Computed values

Compound & Symmetry & Case & Functional & a-axis lattice thermal conductivity of a single 100 nm grain [W/m·K] & b-axis κ_ph within one 100 nm crystallite [W/m·K] & Grain-interior phonon thermal conductivity parallel to c at 100 nm grain size [W/m·K] \\
\hline
Ga2Se5 & I4/m & at 300 K & r2SCAN+rVV10 & 1.9 & 1.9 & 3.0 \\